DFT results

formula; space group; case; functional; result; measured
face-centered cubic Au; -; 12 GPa; r2SCAN; "density of states within about 0.2 eV of the Fermi energy 0.254 states/eV per atom; mean Fermi velocity ⟨v_F⟩ 14.64 10⁵ m/s; isotropically averaged Drude plasma energy 9.532 eV; direction-averaged resistivity scaling figure of merit (ρ_0λ) 8.042 10⁻¹⁶ Ω m²"; Au (Fm-3m) at ambient pressure: plasma energy 8.9 eV (Drude fit with constant interband permittivity)
TaMoN2Cl2; P-6m2; -; PBE+D3(BJ); density of states within about 0.2 eV of the Fermi energy 0.701 states/eV per atom; -
MoOS; P4/nmm; on the lattice of ZrOS; PBEsol+U; density of states within about 0.2 eV of the Fermi energy 0.360 states/eV per atom; -
FePdNiPt; P4/mmm; -; vdW-DF-cx; "density of states within about 0.2 eV of the Fermi energy 0.900 states/eV per atom; DOS spin polarization near E_F -58.64 %; largest on-site spin moment 3.054 μB"; -
ZrWC2; P-6m2; -; r2SCAN; "density of states within about 0.2 eV of the Fermi energy 0.581 states/eV per atom; mean Fermi velocity ⟨v_F⟩ 3.064 10⁵ m/s"; -
HfN; Fm-3m; on the lattice of NbN; PBEsol; "density of states within about 0.2 eV of the Fermi energy 0.273 states/eV per atom; mean Fermi velocity ⟨v_F⟩ 11.83 10⁵ m/s"; -
delta′-NbN; P6_3/mmc; -; r2SCAN+rVV10; "density of states within about 0.2 eV of the Fermi energy 0.173 states/eV per atom; mean Fermi velocity ⟨v_F⟩ 4.873 10⁵ m/s"; -
NbPtS4; C2/m; 1.5 GPa; PBE+D3(BJ); density of states within about 0.2 eV of the Fermi energy 0.622 states/eV per atom; -